First-principles data

When HfSn2S3Se3 in R3 is calculated with rVV10, the elastic stiffness c33 is 32.30 GPa, the elastic stiffness c44 is 7.39 GPa and the Poisson's ratio νH in the Hill approximation is 0.298.

When Sc5Ag4Al in P4/mmm is calculated with PBEsol, the elastic stiffness c33 is 115.6 GPa, the elastic stiffness c44 is 55.87 GPa, the Poisson's ratio νH in the Hill approximation is 0.319, the longitudinal wave speed cL in a polycrystal is 4.862 km s⁻¹, the S-wave velocity of the polycrystalline material is 2.508 km s⁻¹ and the Debye temperature (elastic) is 311.7 K.

When Y6AlSb2 in P-62m is calculated with PBEsol, the elastic stiffness c33 is 72.85 GPa, the elastic stiffness c44 is 40.90 GPa, the Poisson's ratio νH in the Hill approximation is 0.292, the longitudinal wave speed cL in a polycrystal is 4.312 km s⁻¹, the S-wave velocity of the polycrystalline material is 2.338 km s⁻¹ and the Debye temperature (elastic) is 258.2 K.

We ran HISS on Hf2WGa3 in R-3m and found that its elastic stiffness c33 is 307.5 GPa, its elastic stiffness c44 is 126.3 GPa, its Poisson's ratio νH in the Hill approximation is 0.243, its longitudinal wave speed cL in a polycrystal is 4.993 km s⁻¹, its S-wave velocity of the polycrystalline material is 2.910 km s⁻¹ and its Debye temperature (elastic) is 374.1 K.

When ordered Cd0.5Hg0.5BeTe2 in I-42m is calculated with PBEsol, the elastic stiffness c33 is 75.42 GPa, the elastic stiffness c44 is 29.55 GPa, the ω_max(Γ) of the simulation cell is 444.6 cm^-1, the enthalpy of mixing ΔH_mix from the I-42m end members CdHg3Te4 and CdBe3Te4 is 30.18 meV per atom, the Poisson's ratio νH in the Hill approximation is 0.305 and the longitudinal wave speed cL in a polycrystal is 3.563 km s⁻¹.

We ran PBEsol on Pd5Zn in P-62m and found that its elastic stiffness c33 is 281.1 GPa, its elastic stiffness c44 is 43.30 GPa, its Poisson's ratio νH in the Hill approximation is 0.374, its longitudinal wave speed cL in a polycrystal is 4.744 km s⁻¹, its S-wave velocity of the polycrystalline material is 2.125 km s⁻¹ and its Debye temperature (elastic) is 293.5 K.

When CrRh8 in I4/mmm is calculated with PBEsol, the elastic stiffness c33 is 459.9 GPa, the elastic stiffness c44 is 220.2 GPa, the Poisson's ratio νH in the Hill approximation is 0.252, the longitudinal wave speed cL in a polycrystal is 6.588 km s⁻¹, the S-wave velocity of the polycrystalline material is 3.793 km s⁻¹ and the Debye temperature (elastic) is 529.9 K.

When RuZn4 in I4/m is calculated with PBEsol, the elastic stiffness c33 is 158.4 GPa, the elastic stiffness c44 is 101.2 GPa, the Poisson's ratio νH in the Hill approximation is 0.340, the longitudinal wave speed cL in a polycrystal is 4.788 km s⁻¹, the S-wave velocity of the polycrystalline material is 2.357 km s⁻¹ and the Debye temperature (elastic) is 331.2 K.

When TiAuAl2 in P4/mmm is calculated with HISS, the elastic stiffness c33 is 222.7 GPa, the elastic stiffness c44 is 84.92 GPa and the Poisson's ratio νH in the Hill approximation is 0.272.

When TiNi2Si2 in I4/mmm is calculated with HSE12, the elastic stiffness c33 is 319.0 GPa, the elastic stiffness c44 is 77.61 GPa and the Poisson's ratio νH in the Hill approximation is 0.355.

When Ti3FeRh2 in P4/mmm is calculated with PBEsol, the elastic stiffness c33 is 274.9 GPa, the elastic stiffness c44 is 63.24 GPa, the Poisson's ratio νH in the Hill approximation is 0.355, the longitudinal wave speed cL in a polycrystal is 6.048 km s⁻¹, the S-wave velocity of the polycrystalline material is 2.868 km s⁻¹ and the Debye temperature (elastic) is 400.8 K.

When ordered HgSe0.125Te0.875 in P-42m is calculated with PBEsol, the elastic stiffness c33 is 53.35 GPa, the elastic stiffness c44 is 20.53 GPa and the Poisson's ratio νH in the Hill approximation is 0.354.